DFT results

We ran r2SCAN on Fe<sub>15</sub>Mn (space group Pm-3m, cubic) (remark: metallic, and in good metals electrons carry most of the heat) and found that its B/G is 2.27, its compressional wave velocity is 5.73 km/s, its v<sub>t</sub> is 3.02 km/s, its average speed of sound is 3.37 km/s, its Debye temperature is 442 K and its κ<sub>ph</sub>,min is 1.3 W/m-K.
We ran r2SCAN on Hf<sub>8</sub>InPd<sub>3</sub> (space group P4/mmm, tetragonal) and found that its unscreened intraband plasma energy is 3.68 eV, its smallest principal value of unscreened ħω_p is 2.83 eV, its position of the lowest plasmon resonance is 13.11 eV, its plasmonic FOM (−Re ε/Im ε) at 633 nm is 0.04, its solar absorptance of an opaque sample is 43 % and its fraction of daylight transmitted by a 10-nm-thick film is 20 %.
When BiPSe<sub>2</sub>Y<sub>4</sub> (space group P2/m, monoclinic) is calculated with r²SCAN+rVV10, the average net Bader charge per Y atom is 1.74 e, the average net Bader charge per Bi atom is -1.72 e, the average net Bader charge per P atom is -2.08 e and the average net Bader charge per Se atom is -1.58 e.
When K5OCl (space group C2/c) is calculated with r²SCAN+rVV10, the electric field gradient (EFG) V<sub>zz</sub> at oxygen nuclei is -0.83 ×10²¹ V/m², the EFG asymmetry (O) is 0.54, the magnitude of e²qQ/h at the O site is 0.514 MHz, the highest O NQR frequency is 0.147 MHz, the electric field gradient (EFG) V<sub>zz</sub> at chlorine nuclei is -1.04 ×10²¹ V/m² and the EFG asymmetry (Cl) is 0.59.
We ran r2SCAN on AgAl<sub>2</sub>Sr (space group Cmcm, orthorhombic) and found that its electric field gradient (EFG) V<sub>zz</sub> at aluminum nuclei is 1.87 ×10²¹ V/m², its EFG asymmetry (Al) is 0.37, its magnitude of e²qQ/h at the Al site is 6.63 MHz and its highest Al NQR frequency is 1.94 MHz.
When O<sub>13</sub>P<sub>4</sub>Rb<sub>2</sub>Si (space group P-1, triclinic) is calculated with r2SCAN, the bandgap pressure coefficient α<sub>P</sub> is 141 meV/GPa, the calculated slope of E<sub>g</sub> versus the natural logarithm of volume is -4.27 eV, the calculated V(∂E<sub>g</sub>^dir/∂V) is -4.21 eV and the bulk modulus is 30.2 GPa.
We ran r2SCAN on AuLaYZn (space group P4mm, tetragonal) and found that its real permittivity ε′ at 633 nm is -4.6 and its imaginary relative permittivity (2nk) at 633 nm is 15.
We ran r2SCAN on Fe<sub>3</sub>Ni<sub>3</sub>Pt<sub>2</sub> (space group Pmmm, orthorhombic) and found that its Fe 3d PDOS per atom integrated over occupied states is 6.6, its occupied Fe 3d band centre relative to E<sub>F</sub> is -3.43 eV, its Ni 3d PDOS per atom integrated over occupied states is 8.8, its occupied Ni 3d band centre relative to E<sub>F</sub> is -2.24 eV, its Pt 5d PDOS per atom integrated over occupied states is 9.1 and its occupied Pt 5d band centre relative to E<sub>F</sub> is -4.10 eV.
We ran r2SCAN on CrGaMn (space group I4mm, tetragonal) and found that its mean Cr spin magnetic moment including the spin polarization it induces is 3.28 μB and its mean Mn spin magnetic moment including the spin polarization it induces is 3.42 μB.
We ran r2SCAN on CaIn<sub>5</sub>Mg (space group P4/mmm, tetragonal) and found that its average QTAIM atomic volume of Ca is 14.7 Å^3, its average QTAIM atomic volume of Mg is 7.0 Å^3 and its average QTAIM atomic volume of In is 32.4 Å^3.
When SrCaCu(PO4)2 (space group P-1) is calculated with HSE06, the calculated minimum direct energy gap is 4.22 eV.
We ran r²SCAN+rVV10 on Cs<sub>2</sub>Se<sub>3</sub>Tl<sub>2</sub> (space group C2/m, monoclinic) and found that its Cs 5p PDOS per atom integrated over occupied states is 6.0, its centroid of the occupied Cs 5p PDOS (E<sub>VBM</sub> = 0) is -8.76 eV, its Tl 6s PDOS per atom integrated over occupied states is 1.6, its centroid of the occupied Tl 6s PDOS (E<sub>VBM</sub> = 0) is -5.34 eV, its Tl 6p PDOS per atom integrated over occupied states is 1.3 and its Se 4p PDOS per atom integrated over occupied states is 4.7.